DFT results

At the DFT-r2SCAN level, Ar trapped at a vacancy of Si in TiSi₂ (Cmcm) (Si vacancy plus Ar, lowest of the inequivalent sites, 4 Ti and 8 Si around it, vacancy formation energy included, Ar relative to Ar gas, removed Si relative to pure Si) (remark: not checked against measurements) shows a heat of solution without zero-point correction of 6.90 eV and a heat of solution with zero-point correction of 6.94 eV. According to RPBE on rescaled r2SCAN geometries, I trapped at a vacancy of Si in NiSi (Pnma) (I with 6 Ni and 3 Si neighbors, including Si vacancy formation, chemical potentials from gaseous I2 for I and the pure element for Si) (remark: not checked against measurements) has a heat of solution without zero-point correction of 4.13 eV and a solution energy including r2SCAN zero-point energy of 4.15 eV. According to optB86b-vdW on r2SCAN geometries, Li on the Si site in Ti₃SiC₂ (P6₃/mmc) (remark: not checked against measurements) has a dissolution energy of Li with elemental bulk Li and Si as reference states of 1.53 eV. According to optB86b-vdW on r2SCAN geometries, Ni on the Ti site in RuTi (Pm3̄m) (remark: not checked against measurements) has a dissolution energy of Ni with elemental bulk Ni and Ti as reference states of 2.09 eV. According to DFT-r2SCAN, an Co atom dissolved interstitially in amorphous ZrO₂ (charge state +3, EF at midgap, averaged over the lowest-energy site of each cell) (remark: not checked against measurements; a learned potential made the glass) has a heat of solution relative to bulk Co of 0.57 eV and an E_sol vs. isolated Co atom of -4.06 eV. At the rev-vdW-DF2 on r2SCAN+rVV10 geometries level, one Kr atom in non-crystalline TiSi₂O₆ (most favorable site in one cell, center to nearest glass atom 3.24 Å before insertion, shortest contact after insertion 3.35 Å for Kr–O) (remark: not checked against measurements; a learned potential made the glass; bonds of the glass change) shows an energy of solution from the gas phase (negative if energetically favourable) of -0.31 eV. At the PBEsol on r2SCAN geometries level, an Na atom dissolved interstitially in amorphous Ru₅₀Zr₅₀ (inserted into the largest voids, then relaxed, average over sites) (remark: not checked against measurements; a learned potential made the glass) shows a heat of solution relative to bulk Na of 1.97 eV and a saddle-point solution energy of the lowest-barrier hop vs. bulk Na of 3.43 eV. At the DFT-r2SCAN level, Cl trapped at a vacancy of N in HfN (Fm3̄m) (Cl with 6 Hf and 12 N neighbors, including N vacancy formation, chemical potentials from gaseous Cl₂ for Cl and the pure element for N) (remark: not checked against measurements) shows a heat of solution without zero-point correction of 5.43 eV and a heat of solution with zero-point correction of 5.48 eV. According to DFT-r2SCAN, an W atom dissolved interstitially in amorphous Si₃N₄ (charge state +4, EF at midgap, averaged over the lowest-energy site of each cell) (remark: not checked against measurements; a learned potential made the glass; the guest binds to a flaw of the glass in some cells; the glass settled further in some cells) has a heat of solution relative to bulk W of 6.85 eV and an E_sol vs. isolated W atom of -1.08 eV. According to DFT-r2SCAN, Mn on V's site in VN (P-6m2) (remark: not checked against measurements) has a dissolution energy of Mn with elemental bulk Mn and V as reference states of 2.32 eV. According to optB86b-vdW on r2SCAN geometries, Cr on Ni's site in Ni2Si (Pnma) (the lowest of the inequivalent sites) (remark: not checked against measurements) has a dissolution energy of Cr with elemental bulk Cr and Ni as reference states of 1.03 eV. According to PBEsol on rescaled r2SCAN geometries, interstitial P in IrSi (Pnma) (most stable site, P taken from PH3 with release of H2) (remark: not checked against measurements; the lowest interstitial has a host atom off its site, which may take a high barrier to reach; in the undisturbed crystal it would dissolve less, bind to vacancies more strongly and perhaps move faster) has a heat of solution without zero-point correction of 2.02 eV and a solution energy including r2SCAN zero-point energy of 1.85 eV.